{"formula": "TcK6P4", "sg": "P6_3mc, No. 186", "xc": "r²SCAN+rVV10", "computed E_CBM − E_VBM in the gapped spin channel [eV]": 0.96}
{"formula": "Li2MgPaTe4", "sg": "P2/m", "xc": "r²SCAN+rVV10", "mean atomic volume [Å³ per atom]": 27}